DFT results

In4SnP4F24Cl2 (space group C2, #5); r2SCAN+rVV10; net magnetic moment 0.0 μB per atom
AuBa2P (space group Cmcm, #63); r2SCAN+rVV10; shear modulus 10 GPa; Young's modulus 27 GPa
palladium(II) bromide (space group R-3, #148); DFT-r2SCAN; shear modulus 4 GPa; Young's modulus 11 GPa
Zn2Cu3S5 (space group R3m, #160); r2SCAN, for the best-conducting or the mean polarisation; energy of the lowest plasmon for the best-conducting or the mean polarisation 2.15 eV